DFT results

We ran RPBE//r2SCAN+rVV10 on the reaction OH(surface) + HCl(g) → Cl(surface) + H2O(g) on (0001) surface of β-Si3N4 bearing 6.0 OH and 6.0 NH per nm², after 6.0 OH per nm² were replaced by Cl (1.50 nm² surface cell) (remark: not checked against measurements; the starting surface has a lower form) and found that its ΔEr averaged over coverage from 0 to this value is 0.25 eV and its mean reaction energy between 4.0 nm⁻² and this coverage is 0.26 eV. We ran HSE06 on r2SCAN+rVV10 geometries on the antipolar Pbca phase of HfO2 with 12.5% of the cations replaced by Gd, another 6.25% by Ge and 3.12% of the O atoms removed for charge compensation (zero stress, one Hf26Gd4Ge2O62 special quasirandom structure (SQS)) (remark: not checked against measurements; a more distorted form of the stress-free antipolar phase is lower; 4f levels left out) and found that its HOMO energy relative to the polar Pca2_1 phase, anion-aligned is 0.01 eV and its anion-aligned conduction band edge, with the polar Pca21 phase's conduction band edge as zero is 0.05 eV. We ran r2SCAN ΔSCF on a pair made of a missing N atom and a substitutional Ge impurity at the Al site in wurtzite aluminum nitride (charge 0, atom: Al with 3 N at 1.89 to 1.91 Å, 1.8 Å from the defect) (remark: such values missed their lab check, which had only other elements) and found that its Al 2p binding energy shift with respect to the pristine bulk is -0.18 eV, its initial-state term of ΔEB(Al 2p) (defective minus perfect crystal) is 0.41 eV and its screening contribution to the Al 2p binding-energy shift with respect to the pristine crystal is -0.59 eV. We ran ωB97M(2)//PBE0-D3(BJ) on the gas-phase reaction GeMe3Br → GeMe2Br + Me and found that its bond dissociation enthalpy (BDE) at 298 K is 340.3 kJ mol⁻¹. We ran PBE0-D3(BJ) on r2SCAN+rVV10 geometries on the reaction Si-N + H2S → Si-SH + H-N of one molecule with one Si-N bond in hydrogenated silicon nitride glass (SiN:H, H atomic fraction 20%) represented by Si44N62H26 (single representative site, d(Si–N) = 1.77 Å, attacked Si coordination: 1 H + 3 N, leaving N coordination: 3 Si, ∠Si–N–Si = 106° and 126° to the breaking bond) (remark: the same calculation in r2SCAN+rVV10 missed its lab check on reaction energies; the glass is a bond-switching model; other bonds change too) and found that its E(product) − E(empty glass) − E(free molecule) is 1.64 eV. We ran r²SCAN on vacancy-compensated Y-doped Pca2₁ HfO2, Y on 12.5% of cation sites and vacancies on 3.12% of O sites ((001) layer strained biaxially by 0%, random alloy modelled by a single Hf28Y4O62 SQS, no domain walls, long axis as 1 and polarization direction as 3, fluorite taken as the nonpolar reference) (remark: not checked against measurements) and found that its piezoelectric charge constant d33,f of a clamped film, perpendicular to the film plane is -1.89 pm/V. We ran harmonic transition-state theory on RPBE//rev-vdW-DF2 on NHNH* dissociation to NHN* + H* at the (0001) surface of ruthenium and found that its log10(kf/s⁻¹) at 200 °C is 4.1, its log10(kf/s⁻¹) at 300 °C is 5.8, its log10(kf/s⁻¹) at 400 °C is 6.9, its log10 of the reverse rate constant in s⁻¹ at 300 °C, per site at unit coverages is 2.7 and its log10 of the reactive sticking probability at 300 °C is 0.0. When a surface Ti atom (bonded to H and 8 Si, and to C and Pt of the adsorbate; level with the adsorbate-free surface's top heavy atom) beside reacted Pt(MeCp)Me3 (split into C3H9Pt (on Si and Ti) and C6H7 (on Ti)) on TiSi2(001) (Strukturbericht C54, clean surface) (surface concentration Γ = 0.64 nm⁻²) is calculated with PBEsol ΔSCF on r2SCAN+rVV10 geometries (remark: its lab check passed, but had no case like this; the thin slab distorts; the surface is metastable, as it has a lower form; its calibration, in a metal, may not carry over; other products may be lower), the Ti 2p3/2 XPS peak position on a Fermi-referenced binding-energy scale calibrated with one measured line is 453.92 eV. When wurtzite ZnO with Ti on 2.08% of the cation sites and compensating vacancies on 2.08% of the cation sites (stress-free, one quasi-random Zn46TiO48 cell) is calculated with GGA-PBEsol (remark: not checked against measurements), the static relative permittivity εr normal to c at constant strain is 10.10 and the εzz (static, z ∥ c) at constant strain is 11.19. We ran RPBE on cobalt cluster containing 3 atoms, supported on aluminum(111) (most stable configuration found, no reaction with the surface) (remark: the same calculation in r2SCAN+rVV10 missed its lab check; rests on an intact structure that is metastable against reacting with the surface) and found that its average adatom–adatom binding energy per atom of the cluster, isolated-adatom reference (positive = attractive) is 0.43 eV, its E_(N−1) + E1 − EN (adsorbed clusters and isolated adatom) is 0.82 eV, its formation energy per atom with respect to bulk metal is 0.79 eV and its per-atom atomisation energy of the adsorbed cluster into gas-phase atoms, leaving the clean slab is 3.56 eV. When the reaction Ni(iPr-amd)2(g) + 3/2 SiH3Cl(g) → NiSi(s) + 2 CH3CH(CH3)NC(CH3)NC(CH3)CH3(g) + 1/2 SiHCl3(g) + 3 H2(g) (iPr-amd: N,N'-diisopropylacetamidinate) is calculated with r2SCAN+rVV10//rev-vdW-DF2 (remark: this method missed its lab check, putting depositions too far uphill), the electronic energy of reaction is -0.18 eV, the thermodynamic driving force as ΔG of reaction at 200 °C, each gas at 1 bar is -2.66 eV, the thermodynamic driving force as ΔG of reaction at 300 °C, each gas at 1 bar is -3.09 eV and the thermodynamic driving force as ΔG of reaction at 400 °C, each gas at 1 bar is -3.53 eV. When a free-standing (111) film of 5 cation layers cut from polar orthorhombic (Pca21) Hf0.5Zr0.5O2 (polar axis c, Hf and Zr in alternate planes, with 1 HCl taken up on each face per 45 Å² cell) is calculated with r2SCAN+rVV10 (remark: not checked against measurements; sensitive to the arrangement of H), the vacuum level on the side the polarization points toward minus that on the opposite side is -1.60 eV and the change in ionization potential relative to the bare film (from the bulk VBM, averaged over both surfaces) is 0.92 eV. When the gas-phase DEA pathway of CoH(CO)2 with CoH(CO)⁻ as the ionic fragment and CO as the neutral fragment is calculated with B2GP-PLYP-D3(BJ)//ωB97X-D3(BJ) (remark: not checked against measurements; the double hybrid and the other functionals disagree), the 0 K thermochemical limit for the reaction is 0.57 eV. When a Ga dangling bond back-bonded to three N atoms near the interface of SiO2 on the polar faces of Al0.25Ga0.75N (0.6 Å into the Al0.25Ga0.75N from interface 1, the metal face, (0001), of Al0.25Ga0.75N against SiO2, total charge 0, reaction: Ga• + H2 → Ga-H + H) is calculated with r²SCAN (remark: one path at one site in one model; the H2 is bound to the site; the released atom ends up bonded, not free; not checked against measurements), the energy of the initial state with respect to the neutral dangling bond plus free H2 is -0.26 eV, the apparent reaction barrier measured from the isolated neutral dangling bond and gaseous H2 is 0.74 eV, the formation energy of the final state from the neutral dangling bond and gas-phase H2 is -0.07 eV and the ΔE of reaction, isolated reactants to isolated products is 1.31 eV. We ran rev-vdW-DF2 on Mo(HCl)NCl2 bound to the (001) face of β-Mo2N terminated by both molybdenum and nitrogen (remark: a bond is so stretched that an adsorbate may be little more than its pieces) and found that its q_Bader(ads) is -1.00 e, its work function change upon adsorption at one adsorbate per 1.08 nm² is 0.00 eV and its highest harmonic wavenumber of the adsorbate is 2194 cm-1. When off-center O on Au's site in AlAu (space group P21/m) (the 2e Au site whose nearest neighbor is Al at 2.61 Å, cell with β = 92°) is calculated with r²SCAN (remark: not checked against measurements), the ΔEf relative to the most stable O site (Au-rich limit set by E_f = 0 for a native defect) is 0.05 eV, the ΔEf relative to the most stable O site (Al-rich limit set by E_f = 0 for a native defect) is 0.05 eV and the defect formation energy relative to the lowest-energy O site, with chemical potentials halfway between their extremes is 0.05 eV. When an O atom (bonded to 1 In, 1 Ga and 1 Zn; 3.93 Å from the defect) at an O vacancy (charge +2; the missing O was bonded to 1 In and 2 Ga; nearest metals In at 2.1 Å, Ga at 2.6 Å, Ga at 2.7 Å, Ga at 2.8 Å and Zn at 3.0 Å) in amorphous InGaZnO4 is calculated with r²SCAN (remark: such values missed their lab check; a learned potential made the glass; includes a lasting rearrangement of the glass; the sign means little, as η is near 1), the NQCC C_Q for ¹⁷O is -4.32 MHz and the ηQ is 0.99. When the etch step (*Ge)(*Si)(*SiH)SiH + F2(g) → (*Si)(*SiH)SiHF + *GeF (F2 breaking the Si-Ge back bond; Ge in place of one of the site's Si neighbours) on (2×1) Si(100) with H on every dimer atom, one each (1.18 nm² surface cell) is calculated with ωB97M-V//r2SCAN+rVV10 (remark: not checked against measurements), the reaction energy from the separated reactants to the product is -6.31 eV. When gas-phase silyl group transfer between MoCl5 and Si2H6 producing Mo(SiH3)Cl4 and SiH3Cl is calculated with ωB97X-D3(BJ), the ΔrS(298 K, 1 bar) is 9.7 J/(mol K) and the ZPE correction to ΔH_rxn is 3.4 kJ mol⁻¹. We ran HSE06 on r2SCAN geometries (VASP) on Ge on P's site at the intrinsic stacking fault on (111) in AlP (space group F-43m) (charge -1) (remark: not checked against measurements; uncertain by about 0.005 eV from the potential step across the fault) and found that its dopant segregation energy at the site closest to the fault plane, taken from the side of the polar fault with the lower dopant energy, negative values meaning segregation is favored is 0.009 eV and its dopant segregation energy at the most favorable site near the fault, taken from the side of the polar fault with the lower dopant energy, negative values meaning segregation is favored is -0.011 eV. We ran transition-state theory on HSE06-D3(BJ)//r2SCAN+rVV10 on the reaction SiH3Cl(g) → SiH3* + Cl* (dissociative adsorption; SiH3 goes to the Ge atom and Cl to the Si atom) at the two atoms of one dimer (bare Si and bare Ge) on 2×1-reconstructed Si(001), otherwise H-terminated (2.36 nm² surface cell) (remark: r2SCAN+rVV10 missed its lab check on barriers) and found that its decadic logarithm of the rate per available site in 1/s, from the gas phase over the barrier, at 1 Torr and 400 °C is 3.7, its decadic logarithm of the rate per available site in 1/s, from the gas phase over the barrier, at 1 Torr and 600 °C is 3.4, its decadic logarithm of the rate per available site in 1/s, from the gas phase over the barrier, at 1 Torr and 800 °C is 3.2, its decadic logarithm of the rate per available site in 1/s, from the gas phase over the barrier, at 1 Torr and 1000 °C is 3.0, its log10[k(400 °C)/s⁻¹], starting from the adsorbed state is 10.5 and its log10[k(600 °C)/s⁻¹], starting from the adsorbed state is 10.8. When a pair made of a substitutional N impurity at the C site and a substitutional F impurity at the C site in 4H-silicon carbide (space group P63mc) (4H polytype, charge +1, spin 1/2, on the hexagonal site of C and the quasi-cubic site of C, about C1 symmetry, nucleus: Si with 3 C at 1.87 to 1.98 Å, 3.21 Å from the atom with the most spin) is calculated with PBEsol on HSE06 geometries (remark: this charge is never the stable one; rough, as it's sensitive to the k-mesh; the isotropic part lacks core polarization), the ²⁹Si isotropic hyperfine coupling constant is -121 MHz and the silicon-29 dipolar hyperfine coupling constant (A∥ − A_iso)/2 is -9.64 MHz. When V_O + 2 F near the a-HfO2/a-InGaZnO4 interface (depth in a-HfO2 = 0.0 Å, relative to interface 1) is calculated with HSE06 (remark: one site in one model; shallow levels aren't counted; includes a wider rearrangement of the stack), the preferred charge state for a Fermi level at the valence band top of amorphous InGaZnO4 is 2 e and the stable charge state with the Fermi level at the conduction band minimum of a-InGaZnO4 is 0.00 e. We ran detailed balance with unit sticking on RPBE//rev-vdW-DF2 on Al(C2H5)Br2 on Al/Sc-terminated Al3Sc(111) (remark: the same calculation in rev-vdW-DF2 missed its lab check on binding energies; some starts fell apart, so it may be short-lived) and found that its log10 of the desorption rate constant in s⁻¹ at 200 °C is 8.4, its log10 of the desorption rate constant in s⁻¹ at 300 °C is 9.9 and its log10 of the desorption rate constant in s⁻¹ at 400 °C is 11.0. When the reaction SnH2(PH3)(g) + e⁻ → SnH(PH3)(g) + H⁻(g) is calculated with PBE0-D3(BJ)//ωB97X-D3(BJ) (remark: not checked against measurements), the 0 K thermochemical limit for the reaction is 1.98 eV. We ran RPBE//rev-vdW-DF2 on the surface reaction Al(CH3)3I_ads → Al(CH3)2I_ads + CH3_ads over Cu(111) (remark: this method puts whole depositions too far uphill; an adsorbate has partly split) and found that its ΔrE for separately adsorbed species is 0.02 eV. We ran GGA-PBEsol on interstitial In in cuprite (cuprous oxide) (at the lowest point of the migration energy curve) (remark: a rival form or path lies close; not checked against measurements) and found that its defect relaxation volume in charge state +1 at EF = E_VBM is 19.8 Å3 and its Ω_rel for q = +1 with EF at the conduction-band minimum is 22.7 Å3. When an O atom (bonded to 2 In and 1 Zn; 3.55 Å from the defect) at an O vacancy holding one H (charge +1; as H on metal; the missing O was bonded to 3 In and 1 Zn; nearest metals Zn at 2.0 Å, In at 2.2 Å, In at 2.2 Å, In at 2.7 Å and Zn at 3.3 Å) in a-InZnO (In:Zn = 1:1) is calculated with r²SCAN (remark: not checked against measurements; a learned potential made the glass; without the cell's charged background, about 0.2 eV higher per unit of positive charge; with the core hole its sign may differ), the initial-state O 1s core-level binding energy shift relative to the O average in the defect-free film is -0.47 eV and the ΔEB(O 1s, initial state) with respect to the same site in the defect-free cell is 0.06 eV. We ran PBE0-D3(BJ) on the gas-phase reaction Ga(NEtMe)3 + HF → GaF(NEtMe)2 + HNEtMe (remark: not checked against measurements) and found that its enthalpy of reaction at 298 K is -65.0 kJ mol⁻¹ and its ΔS_rxn at 298 K and 1 bar is 45 J/(mol K). When Ir3V (space group Pm-3m) (relaxed using the r2SCAN functional) is calculated with PBEsol + Boltzmann transport with a constant mean free path (remark: not checked against measurements), the transverse orbital magnetoresistance ratio averaged over three axes for field times mean free path of 100 T nm is 0.69 %, the transverse orbital magnetoresistance ratio averaged over three axes for field times mean free path of 1000 T nm is 27 %, the longitudinal orbital MR ratio [ρ(B) − ρ(0)]/ρ(0) at Bℓ = 100 T nm, three-axis mean is 0.16 % and the longitudinal orbital MR ratio [ρ(B) − ρ(0)]/ρ(0) at Bℓ = 1000 T nm, three-axis mean is 3.2 %. We ran PBE0-D3(BJ)//ωB97X-D3(BJ) on the gas-phase dissociation CHF2CHF2 → CHF2CF2 + H (parent molecule: 1,1,2,2-tetrafluoroethane) (remark: not checked against measurements) and found that its bond strength (BDE, 0 K) is 4.18 eV. When a substitutional Br impurity at the O site in wurtzite zinc oxide is calculated with HSE06 + a hydrogenic model with r2SCAN's band mass (remark: the host's gap may be too narrow; this method missed its lab check), the transition level ε(+/0) measured from the VBM is 2.51 eV and the transition level ε(+/0) measured down from the CBM is 0.03 eV.